Calculated properties

a ligand-exchange intermediate for TaI5(g) + AlH3(g) → TaHI4(g) + AlH2I(g) (on the singlet surface, new bonds made with the old ones still present) was studied in r2SCAN-D4//ωB97X-D3(BJ) (remark: not checked against measurements), where its enthalpy change from the free reactants at 298 K equals -129.5 kJ mol⁻¹.
the initial complex formed between CuI and SiH2Cl2 in the gas phase before the oxidative-addition step that yields CuH(SiHCl2)I (2S+1 = 1) was studied in PW6B95-D3(BJ)//ωB97X-D3(BJ) (remark: not checked against measurements), where its enthalpy change from the free reactants at 298 K equals -73.2 kJ mol⁻¹.
Within PW6B95-D3(BJ)//ωB97X-D3(BJ), the product complex of the gas-phase silylation Cu(acac)2 + SiH4 → Cu(SiH3)(acac) + Hacac (doublet; Hacac: acetylacetone (enol), acac: acetylacetonate) (remark: not checked against measurements) is found to have an enthalpy change from the free reactants at 298 K of 69.8 kJ mol⁻¹.
a ligand-exchange intermediate for RuCl2(CO)3(g) + BH3(g) → RuHCl(CO)3(g) + BH2Cl(g) (on the singlet surface, new bonds made with the old ones still present) was studied in PBE0-D3(BJ)//ωB97X-D3(BJ) (remark: not checked against measurements), where its enthalpy change from the free reactants at 298 K equals -178.0 kJ mol⁻¹.
a ligand-exchange intermediate for HfI4(g) + AlH3(g) → HfHI3(g) + AlH2I(g) (on the singlet surface, new bonds made with the old ones still present) was studied in r2SCAN-D4//ωB97X-D3(BJ) (remark: not checked against measurements), where its enthalpy change from the free reactants at 298 K equals -110.2 kJ mol⁻¹.
the reactant complex of the gas-phase abstraction Ru(C6H6)(chd) + Cl → Ru(cyclo[CH2CHCHCHCHCH])(C6H6) + HCl (doublet; chd: 1,3-cyclohexadiene) was studied in PW6B95-D3(BJ)//ωB97X-D3(BJ) (remark: not checked against measurements), where its enthalpy change from the free reactants at 298 K equals -169.7 kJ mol⁻¹.
Within PBE0-D3(BJ)//ωB97X-D3(BJ), the post-reaction complex of the ligand exchange NbF5 + Al(C2H5)3 → Nb(C2H5)F4 + Al(C2H5)2F in the gas phase (2S+1 = 1) (remark: not checked against measurements) is found to have an enthalpy change from the free reactants at 298 K of -167.2 kJ mol⁻¹.
the product complex for the gas-phase abstraction reaction InF3 + H → InF2 + HF (spin doublet) was studied in ωB97M-V//ωB97X-D3(BJ) (remark: not checked against measurements), where its enthalpy change from the free reactants at 298 K equals -188.4 kJ mol⁻¹.
Within PW6B95-D3(BJ)//ωB97X-D3(BJ), a ligand-exchange intermediate for IrF6(g) + Zn(C2H5)2(g) → Ir(C2H5)F5(g) + Zn(C2H5)F(g) (quartet, whose only reacting bonds are the old Ir-F and the new Zn-F) (remark: not checked against measurements; strong spin-orbit coupling is left out) is found to have an enthalpy change from the free reactants at 298 K of -186.8 kJ mol⁻¹.
Within r2SCAN-D4//ωB97X-D3(BJ), the gas-phase association complex of HfI4 and Si(OH)2(OSiH3)2 preceding formation of Hf(OSi(OH)(OSiH3)2)I3 with loss of HI (singlet; second reactant: a molecular model of a geminal silanol; surface modeled: silica) (remark: not checked against measurements) is found to have an enthalpy change from the free reactants at 298 K of -68.9 kJ mol⁻¹.
the post-reaction complex of the ligand exchange MoO2F2 + AlH3 → MoH(O)2F + AlH2F in the gas phase (2S+1 = 1) was studied in r2SCAN-D4//ωB97X-D3(BJ) (remark: not checked against measurements), where its enthalpy change from the free reactants at 298 K equals -212.4 kJ mol⁻¹.
the reactant complex of the gas-phase oxidative addition RhCp(CO) + CH3CH2I → Rh(C2H5)CpI(CO) (singlet) was studied in r2SCAN-D4//ωB97X-D3(BJ) (remark: not checked against measurements), where its enthalpy change from the free reactants at 298 K equals -131.5 kJ mol⁻¹.